Simulation summary

low-density amorphous InGaZnO4 (5.24 g/cm³), O atom (bonded to 1 In and 2 Ga at 1.79 to 2.21 Å), defect-free, quenched sample 2
functional: r2SCAN with semicore states
remark: such values missed their lab check; a learned potential made the glass; the sign means little, as η is near 1
quadrupole coupling C_Q of ¹⁷O: 4.29 MHz

a-In-Ga-O (cation ratio In:Ga = 3:1), O atom (bonded to 2 In and 1 Ga; 3.97 Å from the defect) at interstitial H (charge -1; as a hydroxyl; nearest metals In at 2.7 Å, In at 2.7 Å, In at 2.7 Å, In at 2.8 Å and In at 2.9 Å)
functional: DFT-r2SCAN
remark: such values missed their lab check; a learned potential made the glass; it may ionize in a larger cell; metals trap two of the electrons, and in HSE06 such forms are almost never as stable as charge +1
quadrupole coupling C_Q of ¹⁷O: 5.83 MHz
field-gradient asymmetry η: 0.17

a-In-Zn-O (cation ratio In:Zn = 1:3), O atom (bonded to 2 In and 2 Zn; 3.10 Å from the defect) at an O vacancy holding one H (charge -1; as H on metal; the missing O was bonded to 1 In and 3 Zn; nearest metals Zn at 2.0 Å, Zn at 2.1 Å, Zn at 2.4 Å, In at 2.5 Å and Zn at 3.1 Å)
functional: DFT-r2SCAN
remark: such values missed their lab check; a learned potential made the glass; it may ionize in a larger cell; metals trap two of the electrons, and in HSE06 such forms are almost never as stable as charge +1; includes a lasting rearrangement of the glass
quadrupole coupling C_Q of ¹⁷O: 3.16 MHz
field-gradient asymmetry η: 0.64

a-In-Zn-O (cation ratio In:Zn = 1:2), O atom (bonded to 1 In and 3 Zn; 3.61 Å from the defect) at an O vacancy (charge 0; the missing O was bonded to 2 In and 2 Zn; nearest metals In at 2.0 Å, Zn at 2.0 Å, Zn at 2.1 Å, In at 2.4 Å and Zn at 3.4 Å)
functional: DFT-r2SCAN
remark: such values missed their lab check; a learned potential made the glass; it may ionize in a larger cell
quadrupole coupling C_Q of ¹⁷O: 2.77 MHz
field-gradient asymmetry η: 0.15

amorphous In-Ga-Zn oxide (In:Ga:Zn = 3:1:1), O atom (bonded to 3 In and 1 Zn at 1.99 to 2.24 Å), defect-free, quenched sample 1
functional: r2SCAN with semicore states
remark: such values missed their lab check; a learned potential made the glass
quadrupole coupling C_Q of ¹⁷O: 2.65 MHz

a-InGaZnO (In:Ga:Zn = 2:1:1), O atom (of a hydroxyl; neighbours Ga at 2.12 Å (which has 6 O), In at 2.18 Å (6 O), In at 2.33 Å (6 O); H at 0.978 Å; 0.98 Å from the defect) at interstitial H (charge +1; as a hydroxyl; nearest metals In at 2.6 Å, In at 2.8 Å, Ga at 2.8 Å, In at 2.9 Å and Ga at 3.1 Å)
functional: HSE06 on r2SCAN geometries
remark: such values missed their lab check; a learned potential made the glass
quadrupole coupling C_Q of ¹⁷O: -5.49 MHz
field-gradient asymmetry η: 0.57

a-InGaZnO (In:Ga:Zn = 1:1:4), O atom (bonded to 1 Ga and 2 Zn; 3.70 Å from the defect) at an O vacancy (charge 0; the missing O was bonded to 1 Ga and 2 Zn; nearest metals Zn at 1.5 Å, Ga at 1.6 Å, Zn at 1.8 Å, Zn at 3.4 Å and In at 3.6 Å)
functional: DFT-r2SCAN
remark: such values missed their lab check; a learned potential made the glass
quadrupole coupling C_Q of ¹⁷O: 4.15 MHz
field-gradient asymmetry η: 0.35

non-crystalline Ga2O3, O atom (bonded to 3 Ga; 3.16 Å from the defect) at an O vacancy (charge 0; the missing O was bonded to 2 Ga; nearest metals Ga at 1.3 Å, Ga at 1.6 Å, Ga at 3.0 Å, Ga at 3.5 Å and Ga at 3.7 Å)
functional: HSE06 on r2SCAN geometries
remark: such values missed their lab check; a learned potential made the glass; includes a lasting rearrangement of the glass
quadrupole coupling C_Q of ¹⁷O: 5.45 MHz